DFT results

formula; symmetry; method; average volume per atom [Å³/atom]
Li3AgPu2Se6; C2/m; DFT (r2SCAN); 22.9
Y3NiHg2In3; P-62m; DFT (r2SCAN); 22.9
Tl2Cr2GeS6; C2/m; DFT (r2SCAN); 22.1
Rb3NaZn2H8; P-3m1; DFT (r2SCAN); 17.0